First-principles data

With PBEsol, we obtain for tetragonal intermetallic WIr₂Al (#123) an elastic tensor component C13 of 206.9 GPa, an elastic tensor component C33 of 417.8 GPa, an elastic tensor component C44 of 203.4 GPa, an isotropically averaged Drude plasma energy of 5.784 eV, a bare in-plane plasma frequency ωp,ab of 5.755 eV and an unscreened plasma frequency along c of 5.841 eV.
Calculations on In2AlP2Sb (I-4m2) with PBEsol yield an elastic tensor component C13 of 48.91 GPa, an elastic tensor component C33 of 82.37 GPa, an elastic tensor component C44 of 34.23 GPa, an isotropic Poisson ratio (VRH) of 0.301, a Vickers hardness (empirical model) of 4.319 GPa and a longitudinal wave velocity of the polycrystalline aggregate of 4.650 km s⁻¹.
With LDA, we obtain for tetragonal intermetallic Ir₂CuAl (#123) an elastic tensor component C13 of 223.1 GPa, an elastic tensor component C33 of 374.2 GPa, an elastic tensor component C44 of 160.9 GPa, an isotropic Poisson ratio (VRH) of 0.320, a longitudinal wave velocity of the polycrystalline aggregate of 5.234 km s⁻¹ and a S-wave velocity of the polycrystalline material of 2.691 km s⁻¹.
With PBEsol, we obtain for tetragonal intermetallic TiCoCuAl (#99) an elastic tensor component C13 of 136.4 GPa, an elastic tensor component C33 of 216.7 GPa, an elastic tensor component C44 of 102.2 GPa, an isotropically averaged Drude plasma energy of 4.189 eV, a bare in-plane plasma frequency ωp,ab of 4.428 eV and an unscreened plasma frequency along c of 3.664 eV.
Calculations on trigonal GaAlBP₃ (#156) with PBEsol yield an elastic tensor component C13 of 51.90 GPa, an elastic tensor component C33 of 241.8 GPa, an elastic tensor component C44 of 52.10 GPa, an isotropic Poisson ratio (VRH) of 0.248, a Vickers hardness (empirical model) of 9.082 GPa and a longitudinal wave velocity of the polycrystalline aggregate of 7.477 km s⁻¹.
With r²SCAN, we obtain for rhombohedral hafnium niobium boride HfNbB₂ (#166) an elastic tensor component C13 of 144.1 GPa, an elastic tensor component C33 of 328.1 GPa, an elastic tensor component C44 of 161.3 GPa, an isotropically averaged Drude plasma energy of 6.218 eV, a bare in-plane plasma frequency ωp,ab of 6.282 eV and an unscreened plasma frequency along c of 6.088 eV.
Calculations on tetragonal tantalum hafnium carbide TaHfC₂ (#123) with r²SCAN yield an elastic tensor component C13 of 136.3 GPa, an elastic tensor component C33 of 609.1 GPa, an elastic tensor component C44 of 200.8 GPa, an isotropic Poisson ratio (VRH) of 0.205, a longitudinal wave velocity of the polycrystalline aggregate of 6.521 km s⁻¹ and a S-wave velocity of the polycrystalline material of 3.971 km s⁻¹.
Calculations on tetragonal Al₃PAs₂ (#119) with PBEsol yield an elastic tensor component C13 of 58.23 GPa, an elastic tensor component C33 of 113.4 GPa, an elastic tensor component C44 of 53.70 GPa, an isotropic Poisson ratio (VRH) of 0.272, a Vickers hardness (empirical model) of 6.260 GPa and a longitudinal wave velocity of the polycrystalline aggregate of 6.348 km s⁻¹.